1. cubic Rh-Pt-Al compound RhPtAl$_{2}$ (Fm$\bar{3}$m, cubic): SevenNet-0 (machine-learned potential) lowest optical phonon frequency at Γ (imaginary shown as negative) 46.99 cm-1
2. monoclinic Hg$_{3}$CdSe$_{2}$STe (Cm, monoclinic): Stillinger-Weber (force field) lowest optical phonon frequency at Γ (imaginary shown as negative) 61.68 cm-1
3. Hf2SnSSe5 (P3m1), +1.6% uniaxial strain along [11-20]: rVV10 lowest optical phonon frequency at Γ (imaginary shown as negative) 17.02 cm-1
4. rhombohedral magnesium indium gallium oxide (Mg$_{2}$In$_{3}$GaO$_{8}$) (R$\bar{3}$m, rhombohedral): MACE-MPA-0 (machine-learned potential) lowest optical phonon frequency at Γ (imaginary shown as negative) 78.14 cm-1
5. CdB2TiO6 (R-3): hybrid DFT (HSE06) lowest optical phonon frequency at Γ (imaginary shown as negative) 140.0 cm-1
6. rhombohedral GaIn$_{4}$N$_{3}$As$_{2}$ (R3m, rhombohedral): DFT (PBEsol) lowest optical phonon frequency at Γ (imaginary shown as negative) 24.88 cm-1
7. LaEuPo2 (P4/mmm), +2.25% shear strain between [001] and [100]: DFT (r2SCAN) lowest optical phonon frequency at Γ (imaginary shown as negative) 38.80 cm-1
8. TaIrGe (F-43m): DFT (PBEsol) lowest optical phonon frequency at Γ (imaginary shown as negative) 180.8 cm-1, mean electronic dielectric constant ε$_{∞}$ 18.41, long-wavelength index of refraction (isotropic average) 4.290, birefringence Δn (n$_{e}$ − n$_{o}$) 0.000
9. rhombohedral AgSr$_{2}$O$_{2}$Cl (R$\bar{3}$m, rhombohedral): DFT (r2SCAN) lowest optical phonon frequency at Γ (imaginary shown as negative) 54.75 cm-1, Tr(κ$_{L}$)/3 at 300 K 4.613 W/m·K, lattice contribution to the thermal conductivity normal to the c axis at 300 K 4.979 W/m·K, c-axis lattice thermal conductivity at 300 K 3.881 W/m·K, average κ$_{L}$ at 300 K (isotopically pure) 4.672 W/m·K
10. AgTeO (P1): DFT (PBEsol) lowest optical phonon frequency at Γ (imaginary shown as negative) 31.06 cm-1
11. tetragonal scandium indium aluminum nitride (ScInAl$_{2}$N$_{4}$) (P$\bar{4}$m2, tetragonal), under 5 GPa pressure: PET-OMat-S+D3(BJ) (machine-learned potential) lowest optical phonon frequency at Γ (imaginary shown as negative) 113.4 cm-1, Tr(κ$_{L}$)/3 at 300 K 62.69 W/m·K, lattice contribution to the thermal conductivity normal to the c axis at 300 K 82.37 W/m·K, c-axis lattice thermal conductivity at 300 K 23.32 W/m·K, average κ$_{L}$ at 300 K (isotopically pure) 62.93 W/m·K
12. tetragonal Ti-Ir-Ag compound Ti$_{4}$IrAg (P4/mmm, tetragonal): DFT (r2SCAN) lowest optical phonon frequency at Γ (imaginary shown as negative) 86.12 cm-1
13. orthorhombic BiSbSe$_{3}$ (Pmn2$_{1}$, orthorhombic): r2SCAN+D3(BJ) lowest optical phonon frequency at Γ (imaginary shown as negative) 14.00 cm-1
14. trigonal Sn$_{2}$ZrS$_{5}$Se (P3m1, trigonal), (0001) in-plane biaxial strain of +1.6%, no out-of-plane cell relaxation: r2SCAN+D3(BJ) lowest optical phonon frequency at Γ (imaginary shown as negative) 20.15 cm-1
15. tetragonal Co$_{2}$WGeSi$_{2}$ (P4mm, tetragonal): DFT (r2SCAN) lowest optical phonon frequency at Γ (imaginary shown as negative) 83.48 cm-1
16. orthorhombic thallium niobium oxide (Tl$_{3}$NbO$_{4}$) (Imm2, orthorhombic): MACE-MPA-0 (machine-learned potential) lowest optical phonon frequency at Γ (imaginary shown as negative) 24.41 cm-1